First-principles data

formula & symmetry & case & method & avg. transverse strain ε_T [%] \\
\hline
trigonal PbSn2C3 & P3m1 & -1% uniaxial strain along [0001] & GGA-PBEsol & 0.174 \\
trigonal GaB3As2Sb2 & P3m1 & -1.6% uniaxial strain along [0001] & GGA-PBEsol & 0.206 \\
alpha-zirconium & - & +2% uniaxial strain along [11-20] & GGA-PBE & -0.644 \\
hexagonal Y5Sb3 & P63/mcm & -1% uniaxial strain along [1-100] & GGA-PBEsol & 0.279 \\
TiVO4 & P-421m & -3% uniaxial strain along [001] & GGA-PBEsol & 0.970 \\
CoNiTi2O6 & R3 & +1% uniaxial strain along [0001] & GGA-PBEsol & -0.262 \\
trigonal Sc2Ge2Te5 & P-3m1 & -1.2% uniaxial strain along [0001] & rev-vdW-DF2 & 0.250 \\
trigonal HfZr2CN2 & P3m1 & -1.2% uniaxial strain along [0001] & GGA-PBEsol & 0.307 \\